V2Ir3Ga (P4/mmm)
functional: MACE-MPA-0 (machine-learned potential)
ΔEf: -0.5 eV/atom

tetragonal InHfN2 (P4/mmm)
functional: AM05
calculated band gap: 0.0 eV